Simulation summary

Q: What does r2SCAN give for Pt2ZnGe2 [P-3m1]?
A: The heat of formation is -0.33 eV atom⁻¹.

Task: estimate the HSE12s result for Cu2 S3 Si1 [Fdd2].
Answer: theoretical band gap Eg 2.41 eV
In the lab, Cu2 S3 Si1 (phase not stated) shows a band gap of 2.56 eV.

Task: estimate the HSE06 result for Al5 N1 P4 [I-4].
Answer: theoretical band gap Eg 2.21 eV

Q: What does r2SCAN give for LuScMn2Ru2Si4 [C222]?
A: The Poisson's ratio νH in the Hill approximation is 0.272, the polycrystalline longitudinal elastic wave velocity vl is 6.160 km/s, the polycrystalline transverse sound velocity is 3.450 km/s and the Debye temperature from elastic constants is 457.9 K.

Task: estimate the PBEsol result for the (110) surface of Ca3SnSe4 [P4/mmm] (5.9 Å film).
Answer: specific surface energy 0.36 J/m^2

Q: What does PBEsol give for the V_Ir⁰ defect in Ir1 Mg2 Nb1 [F-43m] (cell size N_atoms = 64)?
A: The theoretical largest spacing between adjacent energy levels near the Fermi level is 0.287 eV and the theoretical energy of the lowest unoccupied state relative to the highest occupied state is 0.000 eV.

Q: What does MACE-MPA-0+D3(BJ) (machine-learned potential) give for a neutral Mo vacancy (site 4 of 4) in Mo4S7Te [P3m1] (36-atom cell, from the pure elements)?
A: The formation energy is 2.93 eV.

Task: estimate the PBEsol result for Hf1 Si2 Ta2 Zr1 (100) [I4mm] (slab thickness = 7.6 Å).
Answer: density of states within about 0.2 eV of the Fermi energy 1.012 states/eV per atom

Task: estimate the TPSS result for Au1 Br5 Cu1 I1 Rb2 [Fmm2].
Answer: theoretical band gap Eg 0.79 eV

Q: What does PBEsol give for Pb substituting for Al (site 3 of 3) in Ga4Al3P4As3 [R3m] (1 in 9) (remark: doubtful: the k-mesh, or the interpolation on it, may be too coarse)?
A: The net μ_spin per cell is 0.240 μB and the maximum local spin moment is 0.028 μB.

Task: estimate the r2SCAN result for the V_Ge⁰ defect in Ge3 Ni1 Y2 [P6/mmm] (cell size N_atoms = 24).
Answer: density of states within about 0.4 eV of the Fermi energy 0.432 states/eV per atom

Q: What does r2SCAN give for Ba3 Po1 Se2 (10-10) [P-3m1] (slab thickness = 12.3 Å)?
A: The theoretical band gap Eg is 1.42 eV.

Q: What does HSE06 give for Cd2 S3 Se1 Sn1 [P1]?
A: The density ρ is 4.563 g cm⁻³, the average nearest-neighbor distance ⟨dNN⟩ is 2.467 Å, the lattice parameter along the a axis is 5.669 Å, the unit-cell edge length b is 5.722 Å, the unit cell dimension c is 7.011 Å and the mean nearest-neighbour (NN) distance of selenium for a coordination number of 3 is 2.620 Å.

Task: estimate the r2SCAN+rVV10 result for the Al_B defect in B2 Mn1 O6 Ti1 [R-3] (doped with 25% aluminum).
Answer: net μ_spin per cell 10 μB and maximum local spin moment 4.405 μB

Q: What does r2SCAN give for the Mg_Zn defect in La1 Pt2 Zn2 [P2/m] (on 1 of 12 sublattice sites)?
A: The lattice parameter along the a axis is 4.159 Å, the unit-cell edge length b is 4.165 Å, the unit cell dimension c is 5.686 Å, the ⟨dNN⟩ (dopant site, 4-fold coordination) is 2.612 Å and the volume change per atom is 0.578 %.

Task: estimate the PET-MAD-S 1.6 (machine-learned potential) result for the Sb_Te defect (site 1 of 2) in S1 Te3 Zn4 [Amm2] (on 1 of 12 sublattice sites).
Answer: energy of substitution 1.39 eV